MgBe4TeSe4 in I-4, bands: hse06, direction: fastest, kelvin: 300, field: 100, length: 50 by ensemble Monte Carlo (on r2SCAN's valleys corrected by HSE06) → electron v<sub>d</sub>,max 1.58 10⁷ cm/s, field E at which electron v<sub>d</sub> reaches 90% of v<sub>max</sub> 120 kV/cm, electron velocity roll-off from the peak field E<sub>p</sub> to 2E_p 14 %, electron drift velocity v<sub>d</sub> at E = 100 kV/cm 1.36 10⁷ cm/s, ensemble-averaged electron energy at a field strength of 100 kV/cm 0.091 eV, average electron velocity over the first 50 nm at 100 kV/cm 1.28 10⁷ cm/s
MgTiV<sub>2</sub>O<sub>8</sub> in P-1, triclinic by r2SCAN+U → crystal density 3.58 g/cm^3, energy relative to the most stable decomposition products 45 meV/atom
LiIn<sub>2</sub>Al<sub>3</sub>S<sub>8</sub> in R3m, rhombohedral, bands: hse06, direction: fastest, kelvin: 300, field: 100, length: 50 by ensemble Monte Carlo (on r2SCAN's valleys corrected by HSE06) → electron v<sub>d</sub>,max 2.09 10⁷ cm/s, field E at which electron v<sub>d</sub> reaches 90% of v<sub>max</sub> 77 kV/cm, electron peak-velocity field 120 kV/cm, electron velocity roll-off from the peak field E<sub>p</sub> to 2E_p 21 %, electron drift velocity v<sub>d</sub> at E = 100 kV/cm 2.06 10⁷ cm/s, ensemble-averaged electron energy at a field strength of 100 kV/cm 0.180 eV
Ca<sub>2</sub>Ge<sub>3</sub>O<sub>8</sub> in C2/m, monoclinic, temperature: 300 by r²SCAN → c-axis lattice thermal conductivity at room temperature from the Boltzmann transport equation with r2SCAN 10.10 W/m·K
NaW<sub>2</sub>SbO<sub>8</sub> in P1, triclinic by an optimally tuned hybrid (PBE-based, with a spin-orbit correction) → calculated difference between the minimum direct gap and the fundamental gap with the optimally tuned hybrid functional 0.30 eV
Na<sub>3</sub>LuAt<sub>6</sub> in C2/m, monoclinic, wavelength: 193 by HSE06 with independent particles, at long wavelengths → n(0) (HSE06, IPA) 2.02, static birefringence Δn (HSE06, IPA) 0.020
CsScO<sub>2</sub> in Cmce, orthorhombic by r2SCAN+rVV10 → volume 21.6 Å³ per atom
TlGeTe2 in P-421m by r2SCAN+rVV10 → formation energy -0.14 eV/atom